First-principles data

compound & symmetry & theory & ΔE$_f$ [eV atom⁻¹] & lab value \\
\hline
MgAgLuTe$_3$ & R3m, No. 160 & DFT (r2SCAN) & -0.97 & - \\
WTi$_2$Si$_6$ & C222, No. 21 & DFT (r2SCAN) & -0.47 & - \\
Ga$_8$Rh & I4/mcm, No. 140 & DFT (r2SCAN) & -0.17 & - \\
GaHg$_2$Cl$_5$ & P2/c, No. 13 & r²SCAN+rVV10 & -1.07 & - \\
Ta$_4$Cu$_2$O$_{11}$ & C2/c, No. 15 & DFT (r2SCAN) & -2.60 & - \\
Rh$_2$Te & I4/mmm, No. 139 & DFT (r2SCAN) & -0.13 & - \\
CdCuKTe$_2$ & Pnma, No. 62 & hybrid DFT (HSE06) & -0.65 & - \\
TaCOF7 & Cm & rev-vdW-DF2 & -2.61 & - \\
Li4C3 & C2/m & r²SCAN+rVV10 & -0.09 & - \\
RuOs3B4 & P-6m2 & hybrid DFT (HSE06) & -0.36 & - \\
copper metaborate CuB₂O₄ & - & DFT (r2SCAN) & -2.09 & - \\
O3-RhNaO$_2$ & R$\bar{3}$m, No. 166 & DFT (r2SCAN) & -1.35 & - \\
AlBS$_3$ & P6$_3$, No. 173 & DFT (r2SCAN) & -0.85 & - \\
SnBi$_2$PbBa$_4$O$_{12}$ & R3, No. 146 & DFT (r2SCAN) & -2.08 & - \\
MgKHF$_2$ & Pmma, No. 51 & r²SCAN+rVV10 & -2.53 & - \\
RbKPdP2 & Cmcm & r²SCAN+rVV10 & -0.61 & - \\
Mg4NiGe & Cmce & DFT (r2SCAN) & -0.21 & - \\
PtRh & R$\bar{3}$m, No. 166 & DFT (r2SCAN) & 0.00 & - \\
Pb$_2$Er$_3$Dy$_3$B$_2$ & Amm2, No. 38 & DFT (r2SCAN) & -0.46 & - \\
IrThSb & P6$_3$mc, No. 186 & DFT (r2SCAN) & -0.99 & - \\
Al$_4$GaAs$_5$ & P3m1, No. 156 & hybrid DFT (HSE06) & -0.58 & - \\
Be4MoO7 & P63mc & DFT (r2SCAN) & -2.62 & - \\
alpha-Ti$_4$Bi$_2$O$_{11}$ & - & DFT (r2SCAN) & -2.75 & - \\
theta-AlF$_3$ & - & DFT (r2SCAN) & -3.85 & AlF3 (R-3c): formation enthalpy -1510 kJ/mol, or -3.913 eV/atom (298 K) \\